Simulation summary

[transition-state theory on r²SCAN+rVV10 (no better than guessing on published processes)] bare Mo(110) versus amorphous Si₃N₄ with surface densities of 4.3 nm⁻² NH₂ and 4.3 nm⁻² NH, initial uptake of bis(tert-butylimido)bis(dimethylamido)molybdenum after the inhibitor 3-hexyne (100 Pa; a layer with a one-molecule gap in each cell wherever it stays), 10 Pa precursor partial pressure (remark: this method missed its lab check on sticking probabilities; first steps on ideal surfaces, not a film's selectivity; one patch of a glass that a learned potential made; the slab has a lower form; this approach missed its lab check on selectivity; uptake on Mo(110) is rough): log10[uptake rate on Mo(110) / uptake rate on Si₃N₄] at 150 °C = -26.9, log10[uptake rate on Mo(110) / uptake rate on Si₃N₄] at 250 °C = -22.2, log10[uptake rate on Mo(110) / uptake rate on Si₃N₄] at 350 °C = -19.0